Task: estimate the r²SCAN+rVV10 result for BaGeP2 (C2/c).
Answer: elastic constant (C46) 0.5 GPa

Q: What does HSE give for Y2(CN2)3 (R-3c, no. 167)?
A: The calculated band gap is 5.22 eV.

Q: What does r²SCAN give for Ba2Fe2N3 (barium iron nitride) (Cmce, no. 64)?
A: The net moment is 0.00 μB/atom.

Task: estimate the r²SCAN shifted to the HSE06 gap result for Cr4Se3S3 (R3, no. 146).
Answer: refractive index at 589 nm (across c) 3.71 and refractive index at 589 nm (along c) 3.39

Q: What does r²SCAN give for intermetallic Mn2Pt4Zn3 (C2/m, no. 12)?
A: The shear modulus is 57.4 GPa, the Young's modulus is 155 GPa, the Poisson ratio is 0.35, the density is 13.9 g/cm³, the hydrostatic bulk modulus is 172 GPa and the universal anisotropy index is 0.87.

Q: What does r²SCAN give for Y2MgRh4Ge3 (P-4m2)?
A: The permittivity at 633 nm (ε1) is 0.13 and the permittivity at 633 nm (ε2) is 16.

Q: What does r²SCAN give for intermetallic MgCu8Ga3 (P3m1, no. 156)?
A: The interband ε2 (0.5 eV) is 154, the interband ε2 (0.75 eV) is 87, the interband ε2 (1 eV) is 44, the interband ε2 (1.25 eV) is 39, the interband ε2 (1.5 eV) is 38 and the interband ε2 (2 eV) is 21.

Task: estimate the r²SCAN result for Ba2ZnPtO6 (Fm-3m).
Answer: site moments (Pt) 0.57 μB and site moments (O) 0.19 μB